compound, space group, case, method, remark, minimum atomic magnetic moment m_min (negative when opposite to the largest moment) [μB], net magnetic moment per 24-atom cell (sum of atomic moments) [μB]
W, Im3̄m, "unsupported Ø 1.04 nm nanowire with [110] axial orientation, made, 24 atoms/cell", r2SCAN meta-GGA, "magnetic here, unlike the bulk, perhaps spuriously; another spin state competes; another spin state is nearly tied, and may conduct very differently", -0.12, 0.25